At the PBEsol ΔSCF on r2SCAN+rVV10 geometries level, a C atom (in C3H6O; bonded to 3 H and C; one of 2 alike) of reacted acetone (turned into C4H9O (with CH3 from the slab, on Si)) on SiO₂ (amorphous, Si-CH₃ coverage 4.1 nm⁻²) (at a coverage of 0.69/nm²) (remark: not checked against measurements; one small patch, and a learned potential made the glass; other products may be lower) shows a core-level C 1s binding-energy shift (relative to C bonded to 3 H and C in gaseous acetone) of -1.28 eV.